Compound & Case & Functional & Remark & Onset of the O K-edge absorption (where the cross-section reaches 0.25 Mb) [eV] & Centroid of the O K-edge absorption (over 528 to 548 eV) [eV] & Peak energy of the O K-edge absorption (the only peak) [eV] \\
\hline
reduced-density amorphous InGaZnO4 (ρ = 5.53 g cm⁻³) & O atom (neighbours Ga at 1.81 Å (which has 5 O), Zn at 1.92 Å (4 O), Zn at 1.93 Å (4 O); 3.36 Å from the defect) at an O vacancy (charge 0; the missing O was bonded to 2 In and 1 Ga; nearest metals Ga at 1.2 Å, In at 1.8 Å, In at 2.6 Å, Ga at 3.3 Å and Zn at 3.6 Å), 1 eV broadening applied, energy calibrant: measured ZnO peak & r²SCAN with half a core hole & such values missed their lab check; a learned potential made the glass & 532.82 & 539.03 & 537.8 \\